DFT results

La4Ga3Ge in Pmm2 by r2SCAN meta-GGA => mean Bader basin volume V$_{Bader}$ of La 26.8 Å^3, mean Bader basin volume V$_{Bader}$ of Ga 28.5 Å^3, mean Bader basin volume V$_{Bader}$ of Ge 30.3 Å^3
Zr2Fe2Ge2C in C2/m by HSE06 hybrid DFT => computed E$_{gap}$ 0.00 eV
AgPaS$_{4}$V in Imma, No. 74 by r2SCAN meta-GGA => effective mass of holes in the b direction 1.8 m_0, effective hole mass along the crystallographic c axis 2.1 m_0, hole mass along the a-axis 26 m_0
In$_{2}$Pd$_{3}$Ti$_{2}$ in R$\bar{3}$m, No. 166 by r2SCAN meta-GGA => unscreened Drude plasma energy 2.37 eV, lowest principal unscreened plasma frequency 2.00 eV, lowest-energy plasmon 11.42 eV, total solar absorptance of an opaque surface 45 %, fraction of daylight transmitted by a 10-nm-thick film 25 %, width of the hyperbolic region 0.00 eV
F$_{6}$NbTl in R$\bar{3}$, No. 148 by r2SCAN meta-GGA => mean Bader basin volume V$_{Bader}$ of Tl 32.2 Å^3, mean Bader basin volume V$_{Bader}$ of Nb 8.5 Å^3, mean Bader basin volume V$_{Bader}$ of F 17.5 Å^3
gamma-Cu$_{3}$Sn in Fm$\bar{3}$m, No. 225 by r2SCAN meta-GGA => density of states at the Fermi level 0.20 per eV per atom
Cr$_{2}$Ga$_{3}$O$_{12}$Y$_{3}$ in Ia$\bar{3}$d, No. 230 by r²SCAN+U => B$_{0}$ 177 GPa
I$_{3}$PZn$_{3}$ in Pm, No. 6 by HSE06 hybrid DFT => computed E$_{gap}$ 3.07 eV